formula & space group & system & theory & remark & result \\
\hline
Heusler TiRu$_2$Al(110) & Fm$\bar{3}$m & 8.5 Å film & PBEsol & - & mean distance to the nearest neighbour 2.532 Å; distance between the film's outermost nuclei 6.443 Å; shortest distance between two atoms 2.514 Å \\
InAlPSb & R3m & neutral Sb-on-P antisite, 28-atom cell, from the pure elements & PET-MAD-S 1.6 (machine-learned potential) & - & defect formation energy 0.75 eV \\
Ta2NbW3C5 & P1 & - & PET-MAD-S 1.6 (machine-learned potential) & - & volume 11.3 Å³/atom \\
GaAl$_5$N$_6$ & R3 & neutral V$_\text{Al}$ (site 3 of 3), 48-atom cell, from the pure elements & PBE & - & defect formation energy 9.07 eV \\
TaN & P63/mmc & (10-10) surface, 10.0 Å film & r2SCAN+rVV10 & doubtful: it includes the strain energy of another functional's geometry & surface energy 2.64 J/m2 \\
beta-LiPb(110) & Pm$\bar{3}$m & 7.4 Å film & PBE+D3 & - & work function 3.89 eV \\
VCoSi & F-43m & - & LDA & doubtful: it includes the strain energy of another functional's geometry & energy of formation -0.62 eV/atom \\
M'-yttrium tantalate & - & neutral V$_\text{O}$ (3-fold site), 24-atom cell, from the pure elements & SevenNet-l3i5 (machine-learned potential) & - & defect formation energy 6.88 eV \\